Computed values

Compound & Space group & Case & Theory & Remark & E$_f$ [eV] \\
\hline
SnGaTe$_2$ & No. 123 & neutral vacancy on the gallium sublattice (VGa), 32 atoms per supercell, pure elements as reference & r²SCAN & doubtful & 0.2 \\
PtCu2 & I4/mmm & neutral Pt vacancy, 27-atom cell, Pt-rich & GGA-PBEsol & - & 1.8 \\